When Ag on Hf's site in monoclinic HfO2 [P21/c] (charge 0, spin 1/2, about C1 symmetry, nucleus: O with 2 Hf at 2.07 to 2.10 Å and 1 O at 2.36 Å, with the most spin) is calculated with HSE06 hybrid DFT, the ¹⁷O isotropic hyperfine coupling constant is -45.3 MHz, the anisotropic part b of the ¹⁷O hyperfine interaction (A∥ = a_iso + 2b) is -118 MHz, the C_Q(¹⁷O) is -13.2 MHz, the EFG asymmetry (V_xx − V_yy)/V_zz is 0.29, the site spin magnetisation (Voronoi-cell integration) is 0.779 electrons and the atomic s spin population ρ_s (PAW sphere) is 0.011 electrons.